First-principles data

Ga₂O₇Si₂ in P2₁/c, no. 14
functional: HSE
complexity factor of the electrons in HSE06: 1
electron mass in HSE06, in the lightest direction: 0.39 mₑ
electron mass in HSE06, in the heaviest direction: 0.44 mₑ
least vertical distance from the electrons' band to the next, near its edge, in HSE06: 1.89 eV
assured complexity factor of the electrons in HSE06: 1
assured density-of-states mass of the electrons in HSE06: 0.40 mₑ